LDA + Kubo-Greenwood on PBEsol geometries gives random vacancies on the N sublattice of tetragonal tungsten nitride (W<sub>2</sub>N) in I4<sub>1</sub>/amd, no. 141 (36% of N sites, equivalent to 12.0 per 100 total lattice sites, no thermal vibrations, isotropic average) (remark: not checked against measurements) a residual electrical resistivity of 89.5 μΩ·cm and a specific residual resistivity of the defects ρ<sub>0</sub>/c of 7.5 μΩ cm per % of sites.

transition-state theory on optB88-vdW//r2SCAN+rVV10 gives the reaction O-H* + AsH3 → O-AsH2* + H2 on amorphous Al2O3 with 7.2 OH per nm² (1.11 nm² cell, gas at 10 Pa) (remark: r2SCAN+rVV10 missed its lab check on sticking probabilities; a lower path may exist; a product has no bond to the surface, and might desorb; includes a surface proton's move; one patch of a glass that a learned potential made; the slab has a lower form) a lg(r<sub>net</sub> / s⁻¹) per site, competing pathways excluded, T = 150 °C of -15.5, a lg(r<sub>net</sub> / s⁻¹) per site, competing pathways excluded, T = 250 °C of -12.5, a lg(r<sub>net</sub> / s⁻¹) per site, competing pathways excluded, T = 350 °C of -10.5 and a lg(r<sub>net</sub> / s⁻¹) per site, competing pathways excluded, T = 450 °C of -8.9.

r2SCAN gives Zn/Hf co-substituted wurtzite AlN with cation-site fractions of 8.33% Zn and 8.33% Hf ((0001) film, +2% epitaxial strain, one Al<sub>40</sub>Zn<sub>4</sub>Hf<sub>4</sub>N<sub>48</sub> SQS supercell, single-domain state) (remark: not checked against measurements) a piezoelectric coefficient e<sub>33</sub> of 2.15 C/m², a piezoelectric coefficient e<sub>31</sub> of -0.51 C/m², a piezoelectric coefficient e<sub>15</sub> of -0.16 C/m² and an e<sub>31</sub>,f of -1.39 C/m².

B3LYP-D4/C-PCM with 12 explicit outer waters predicts that [Ta(O<sub>2</sub>)(OH)<sub>3</sub>(H<sub>2</sub>O)<sub>2</sub>]⁰(aq) (pentagonal bipyramidal, singlet, ligand bound by 2 O; ligand, in any protonation state: peroxide) has a Ta–O(ligand) distance (mean) of 1.990 angstrom, a d<sub>avg</sub>(Ta–OH) of 1.966 angstrom, an average Ta–OH₂ bond length of 2.304 angstrom, a no. of H-bonds donated to outer H₂O of 5 and a total number of HBs accepted from the outer solvating waters of 5.